Computed values

Calculations on CuMg4O5 (I4/m) with r2SCAN+U+rVV10 yield a magnetization M of 0.00 Bohr magnetons per atom. Calculations on Zr2H3S2 (No. 160) with DFT (r2SCAN) yield a volume of 12.1 Å³ per atom. With r2SCAN+U, we obtain for NiGdO2 (No. 12) a maximum local magnetic moment of 6.85 Bohr magnetons, a magnetisation μ0M of 0.00 T and a FM stabilisation energy against the most favourable competing order of -7 meV per magnetic atom. With r2SCAN+rVV10, we obtain for In2Se3 (Cm) an E_f of -0.67 eV per atom. In the lab, In2Se3 (hexagonal) shows a formation enthalpy of -343 kJ/mol. Calculations on NbTiO3 (No. 148) with DFT (r2SCAN) (remark: the magnetic order is undecided) yield a magnetization M of 0.00 Bohr magnetons per atom. Calculations on PtNi4 (No. 87) with DFT (r2SCAN) yield an E_f of -0.07 eV per atom. With DFT (r2SCAN), we obtain for SrTeO3 (Pbca) an E_f of -2.04 eV per atom. Calculations on zinc blende ZnPo with hybrid DFT (HSE06) yield a calculated smallest direct band-gap energy Eg,dir of 0.47 eV.